First-principles data

We ran ωB97M-V//ωB97X-D3(BJ) on the gas-phase dissociative ionization e⁻ + InCl3(thf) → InCl3⁺ + THF + 2 e⁻ (thf: tetrahydrofuran) (remark: not checked against measurements) and found that its thermochemical threshold energy at 0 K is 12.20 eV.
When the reaction Co(Cp)* → Co(cyclo[CCHCHCHCH])* + H* on Si-terminated CoSi2(111) is calculated with harmonic transition-state theory on rev-vdW-DF2 (remark: this method missed its lab check on barriers), the log10 of the forward rate constant in s⁻¹ (200 °C) is -6.0, the log10 of the forward rate constant in s⁻¹ (300 °C) is -2.7, the log10 of the forward rate constant in s⁻¹ (400 °C) is -0.4 and the log10 of the backward rate constant in s⁻¹ (300 °C, per site at unit coverages) is 1.4.
We ran DFT (PBEsol) on Ce-doped monoclinic Hf₀.₅Zr₀.₅O₂ (P21/c) with 6.25% of cation sites substituted (+2% biaxial strain relative to the polar phase's (111) plane, lowest-energy orientation for this phase, one Hf₁₅Zr₁₅Ce₂O₆₄ SQS cell) (remark: not checked against measurements) and found that its shortest edge of the pseudocubic cell is 4.974 Å, its middle edge of the pseudocubic cell is 5.127 Å and its longest edge of the pseudocubic cell is 5.340 Å.
When the gas-phase dissociative electron attachment e⁻ + InCl2(NHtBu) → InCl(NHtBu) + Cl⁻ is calculated with PBE0-D3(BJ)//ωB97X-D3(BJ) (remark: not checked against measurements), the thermochemical threshold energy at 0 K is 0.26 eV.
We ran PBEsol on HSE06 geometries on a Ni interstitial (Niᵢ) in monoclinic HfO₂ (P2₁/c, no. 14) (charge -1, spin 1/2, about C1 symmetry, nucleus: O with 4 Hf at 2.10 to 2.26 Å and 1 Ni at 2.14 Å, 2.14 Å from the atom with the most spin) (remark: this charge is never the stable one) and found that its isotropic ¹⁷O hyperfine coupling a is -53.5 MHz, its axial ¹⁷O hyperfine coupling b (A∥ = a + 2b) is -10.6 MHz, its quadrupole coupling eQVzz/h of ¹⁷O is 1.59 MHz and its net spin on the atom (in its Voronoi cell) is 0.077 electrons.
We ran r2SCAN on PBEsol geometries on Al randomly substituted for Mo in Mo (Im3̄m, no. 229) (concentration of 6.0 per 100 host sites) and found that its rough share of the projected density of states at the Fermi level (on Mo) is 100 % and its rough share of the projected density of states at the Fermi level (on Al) is 0.0 %.
When a Cu-on-Ga substitution (Cu(Ga)) in gallium nitride GaN (charge +1, spin 3/2, about C3v symmetry, nucleus: Ga with 4 N at 1.94 to 1.96 Å, 6.37 Å from the atom with the most spin, mean of 6 alike) is calculated with PBEsol on HSE06 geometries (remark: the sign means little, as η is near 1), the quadrupole coupling eQVzz/h of ⁶⁹Ga is 1.97 MHz.
We ran r2SCAN meta-GGA on a Zn atom (bonded to 4 O; 3.72 Å from the defect) at interstitial H (charge -1; as H on metal; nearest metals Zn at 1.7 Å, Zn at 1.7 Å, Zn at 2.6 Å, Zn at 2.8 Å and Zn at 3.3 Å) in amorphous InGaZnO₄ (remark: such values missed their lab check; a learned potential made the glass; usually not the lowest form at this charge; includes a lasting rearrangement of the glass) and found that its quadrupole coupling C_Q of ⁶⁷Zn is 33.5 MHz and its field-gradient asymmetry η is 0.69.
We ran DFT (PBEsol) on the band of the Ge-H stretch of GeH bonded to three Si (one mode per cell) at the reacting site after the step AsH3(g) → AsH2* + H* (at neighbouring atoms of two dimers in one row (bare Ge and bare Ge)) on clean Si(001)-(2×1) surface (simulation cell of 2.4 nm²) (remark: not checked against measurements; the product may have lower forms) and found that its infrared intensity (per cell, field normal to the surface) is 7.9 km/mol.
When the reaction O-Hf(MeCp)2(OMe)* + O3 → O-Hf(MeCp)(OMe)(MeCpO3)* (oxidant's insertion; following O-H* + Hf(MeCp)2Me(OMe) → O-Hf(MeCp)2(OMe)* + CH4; the grafted Hf is bonded to one O of the surface) on α-cristobalite SiO₂(101) terminated by 4.9 non-geminal single silanol groups per nm² (surface supercell of 1.63 nm²) is calculated with transition-state theory on HSE06-D3(BJ)//r2SCAN+rVV10 (remark: not checked against measurements; one determinant describes ozone poorly), the log10 of the rate constant of crossing the barrier in s⁻¹ (from an intermediate, 300 °C) is 11.9 and the log10 of the rate constant of crossing the barrier in s⁻¹ (from an intermediate, 400 °C) is 12.0.
When the reaction Ru(EtCp)(dmpd) → C14H19Ru* + H* (by C-H scission; Ru(EtCp)(dmpd) = (2,4-dimethylpentadienyl)(ethylcyclopentadienyl)ruthenium) at a full inhibitor layer of 3-hexyne (bound by hexyne → C6H9* + ½ H2; 3.2 per nm²), less one molecule per cell, on clean Ru(0001) (supercell area of 1.57 nm²) is calculated with rev-vdW-DF2//r2SCAN+rVV10 (remark: not checked against measurements; an unconfirmed saddle), the transition-state energy (relative to the separated reactants) is 0.95 eV, the activation barrier (from the adsorbed state) is 1.49 eV and the shift of the transition-state energy by the inhibitor (inhibited less uninhibited surface, each at its best site) is 2.12 eV.
We ran DD-RSH-CAM on a Si interstitial (Siᵢ) in zinc telluride ZnTe and found that its distance from the Si atom to its nearest neighbour, Zn (charge +2) is 2.82 Å and its distance from the Si atom to its nearest neighbour, Zn (charge 0) is 2.31 Å.
When the first transition state for Si–Ge bond cleavage in SiH(SiH₃)₂-GeH₃ (SiGe cluster model) by HF in water (3 further explicit waters, etchant at 1 mol/L, associative path; at this point: Si-F forms and 2 H transfers) is calculated with B3LYP-D4/C-PCM, the Si-Ge distance (bond to the leaving group) is 2.560 Å, the magnitude of the imaginary frequency is 424 cm-1, the Si-F distance (forming bond) is 1.904 Å and the angle between the forming bond and the bond to the leaving group is 176 degrees.
When a single gas-phase pair of neutral Ga and Zr atoms (in the lowest electronic state located) is calculated with scalar-relativistic r2SCAN, the highest occupied orbital energy (1.3 Å apart) is -3.61 eV, the highest occupied orbital energy (1.4 Å apart) is -3.34 eV, the highest occupied orbital energy (1.5 Å apart) is -3.13 eV, the highest occupied orbital energy (1.6 Å apart) is -3.86 eV, the highest occupied orbital energy (1.8 Å apart) is -3.93 eV and the highest occupied orbital energy (2 Å apart) is -3.93 eV.
When the reaction Hf(NEtMe)4 → Hf(NEtMe)3* + NEtMe* (Hf(NEtMe)4 = tetrakis(ethylmethylamido)hafnium) on clean W(110) (supercell area of 1.13 nm²) is calculated with r2SCAN+rVV10 (remark: crowded by its periodic images), the Bader charge of the reacting W atom at the transition state is 0.00 e, the Bader charge of the reacting Hf atom at the transition state is 2.14 e and the Bader charge of the reacting N atom at the transition state is -1.23 e.
We ran RPBE on r2SCAN geometries on Ag diffusing by the vacancy mechanism in zirconium nitride ZrN (Fm3̄m, no. 225) (N sublattice, paired with V_N, rich limits at the elemental references or the onset of spontaneous vacancy formation, other compounds not considered) (remark: the same calculation in r2SCAN missed its lab check; diffusion in real samples may be far faster) and found that its activation energy of diffusion with equilibrium vacancies (Zr-rich) is 2.97 eV and its activation energy of diffusion with equilibrium vacancies (N-rich) is 4.94 eV.
When gas-phase Zr(OH)₂ fragmentation yielding Zr(OH) and OH is calculated with ωB97M-V//ωB97X-D3(BJ) (remark: not checked against measurements; a ground state's spin is unsure), the bond dissociation energy at 0 K is 5.32 eV.
When the gas-phase dissociative ionization e⁻ + AsH(CF3) → As(CF3) + H⁺ + 2 e⁻ is calculated with PBE0-D3(BJ)//ωB97X-D3(BJ) (remark: not checked against measurements), the thermochemical threshold energy at 0 K is 16.51 eV.
When the reaction [C2H3O2]* + Ru(EtCp)2 → EtCp* + [C2H3O2]Ru(EtCp) (Ru(EtCp)2 = bis(ethylcyclopentadienyl)ruthenium) at a full inhibitor layer of acetic acid (bound by AcOH + OH* → C2H3O2* + H2O; 3.4 per nm²) on amorphous WO3 with 4.1 OH per nm² (a model of tungsten's native oxide) (1.46 nm² cell, gas at 10 Pa) is calculated with transition-state theory on HSE06-D3(BJ)//r2SCAN+rVV10 (remark: not checked against measurements; from a constrained structure, not a true saddle; its electronic state is in doubt; one patch of a glass that a learned potential made; with estimated vibrations), the log10 of the rate constant of the reaction from the adsorbed state in s⁻¹ (250 °C) is -20.1.
We ran r2SCAN ΔSCF on an In atom (neighbours O at 2.09, 2.13, 2.15, 2.23 and 2.27 Å; H at 1.98 Å; nearest metal In at 3.12 Å; 1.98 Å from the defect) at interstitial H (charge -1; as H on metal; nearest metals In at 2.0 Å, In at 2.0 Å, In at 2.5 Å, In at 3.0 Å and Zn at 3.1 Å) in amorphous multicomponent oxide with In, Ga and Zn cations in a mole ratio of 10:1:1 (remark: not checked against measurements; a learned potential made the glass; usually not the lowest form at this charge; without the cell's charged background, about 0.2 eV higher per unit of positive charge) and found that its core-level In 3d binding-energy shift (relative to its element's mean in the defect-free film) is -0.38 eV.
We ran transition-state theory with Eckart tunneling on r2SCAN-D4//ωB97X-D3(BJ) on the ligand redistribution SiH(CH₃)₃(g) + BH₃(g) → SiH₂(CH₃)₂(g) + BH₂CH₃(g) (remark: not checked against measurements) and found that its log10 of the rate constant in cm³ molecule⁻¹ s⁻¹ (100 °C, high-pressure limit) is -19.1, its log10 of the rate constant in cm³ molecule⁻¹ s⁻¹ (200 °C, high-pressure limit) is -18.0, its log10 of the rate constant in cm³ molecule⁻¹ s⁻¹ (300 °C, high-pressure limit) is -17.2 and its log10 of the rate constant in cm³ molecule⁻¹ s⁻¹ (400 °C, high-pressure limit) is -16.6.
We ran r2SCAN meta-GGA on IrAl (CsCl prototype), Σ3 (112)[11̄0] symmetric tilt grain boundary, Ru on Ir site (area per solute atom of 0.88 nm²) (remark: not checked against measurements) and found that its Rice-Wang change in the work of separation per solute atom (negative if embrittling) (solute at its most stable site on either fracture surface) is 0.39 eV, its change in the work of separation per area (solute at its most stable site on either fracture surface) is 0.07 J/m² and its free-surface segregation energy from a substitutional site in bulk IrAl (negative if bound) (solute at its most stable site on either fracture surface) is 0.55 eV.
When a C atom (bonded to 3 H and C; one of 3 alike) of intact adsorbed InEt3 on hydroxylated α-Al2O3(0001), with 15.3 bridging OH per nm² (coverage 0.73 per nm²) is calculated with HSE06 ΔSCF on r2SCAN+rVV10 geometries (remark: its lab check passed, but had no case like this), the core-level C 1s binding energy (from the vacuum level of the adsorbate-free surface, calibrated to one measured line) is 288.91 eV.
We ran r2SCAN+rVV10 on SiH₃Cl on unpassivated, bare Ir(111) (coverage 0.98 per nm², reacted: split into SiCl (on Ir) and 3 × H (on Ir), 3 Si-H bonds opened) and found that its nonlocal dispersion term of the adsorption energy is -0.38 eV.